Simulation summary

| crystal | case | theory | N↑ − N↓ summed over all In atoms [electrons] | N↑ − N↓ summed over all N atoms [electrons] | N↑ − N↓ summed over all O atoms [electrons] |
|---|---|---|---|---|---|
| cubic In₂O₃ | interstitial N, charge +1, spin 1, about C1 symmetry | DD-PBE0 on HSE06 geometries | 0.07 | 1.12 | 0.81 |